At the r²SCAN level, Sr₂SSe in R3m, rhombohedral shows a relative energy E_rel (reference: P4/mmm structure) of 85.89 meV/atom.